First-principles data

crystal	space group	theory	E_mix (ref. Zn4Se3Te and Mg4Se3Te, both Cm) [meV atom⁻¹]
monoclinic MgZn3Se3Te	Cm	PBEsol+D3	10.87